## a single Zn adatom at a B step (with a triangular microfacet) of Ti(0001)
transition-state theory on r²SCAN+rVV10 with PBEsol's prefactor results
remark: this method missed its lab check on barriers
edge-diffusion jump rate per path along the base of the step at 25 °C: 260000 s⁻¹
edge-diffusion jump rate per path along the base of the step at 100 °C: 6.4e+06 s⁻¹
edge-diffusion jump rate per path along the base of the step at 250 °C: 2.4e+08 s⁻¹
edge-diffusion jump rate per path along the base of the step at 400 °C: 1.8e+09 s⁻¹

## single Ni adatom at a square-microfacet (A-type) step on the Ag(111) surface
transition-state theory on r²SCAN+rVV10 results
remark: this method missed its lab check on barriers; functionals disagree on its spin
edge-diffusion jump rate per path along the base of the step at 25 °C: 390000 s⁻¹
edge-diffusion jump rate per path along the base of the step at 100 °C: 1e+07 s⁻¹
edge-diffusion jump rate per path along the base of the step at 250 °C: 4.1e+08 s⁻¹
edge-diffusion jump rate per path along the base of the step at 400 °C: 3.2e+09 s⁻¹

## a single Mn adatom at a close-packed step of Pt(100)
transition-state theory on RPBE with r²SCAN+rVV10's prefactor results
remark: the same calculation in r2SCAN+rVV10 missed its lab check on barriers
edge-diffusion jump rate per path along the base of the step at 25 °C: 2700 s⁻¹
edge-diffusion jump rate per path along the base of the step at 100 °C: 190000 s⁻¹
edge-diffusion jump rate per path along the base of the step at 250 °C: 2.5e+07 s⁻¹
edge-diffusion jump rate per path along the base of the step at 400 °C: 3.8e+08 s⁻¹

## single Mn adatom at a close-packed step of Ir(100)
transition-state theory on RPBE with r²SCAN+rVV10's prefactor results
remark: the same calculation in r2SCAN+rVV10 missed its lab check on barriers
edge-diffusion jump rate per path along the base of the step at 25 °C: 3700 s⁻¹
edge-diffusion jump rate per path along the base of the step at 100 °C: 250000 s⁻¹
edge-diffusion jump rate per path along the base of the step at 250 °C: 3e+07 s⁻¹
edge-diffusion jump rate per path along the base of the step at 400 °C: 4.2e+08 s⁻¹

## a single Mn adatom at an A step (with a square microfacet) of Zn(0001)
transition-state theory on r²SCAN+rVV10 results
remark: this method missed its lab check on barriers; the adatom is metastable, as it's lower once it enters or rearranges the surface; only a scale, as the barrier is under 3 kT
edge-diffusion jump rate per path along the base of the step at 250 °C: 2e+11 s⁻¹
edge-diffusion jump rate per path along the base of the step at 400 °C: 3.6e+11 s⁻¹